Simulation summary

We ran PBE0-D3(BJ)//ωB97X-D3(BJ) on the gas-phase dissociative electron attachment e⁻ + ZrH(vinyl)3 → ZrH(vinyl)2 + C2H3⁻ (remark: not checked against measurements) and found that its thermochemical threshold energy at 0 K is 2.85 eV.

We ran CCSD(T)//ωB97X-D3(BJ) on the gas-phase dissociative ionization e⁻ + Y(NH2)(NMe2)2 → Y(NH2)(NMe2) + NMe2⁺ (rearranged) + 2 e⁻ (remark: not checked against measurements) and found that its thermochemical threshold energy at 0 K is 9.37 eV.

When the gas-phase ion-pair formation e⁻ + SeCl(OtBu) → Se(OtBu)⁺ + Cl⁻ + e⁻ is calculated with PBE0-D3(BJ)//ωB97X-D3(BJ) (remark: not checked against measurements), the thermochemical threshold energy at 0 K is 7.30 eV.

We ran B2GP-PLYP-D3(BJ)//ωB97X-D3(BJ) on the gas-phase dissociative electron attachment e⁻ + SbMe2(tBu) → SbMe2 + tBu⁻ (remark: not checked against measurements) and found that its thermochemical threshold energy at 0 K is 2.30 eV.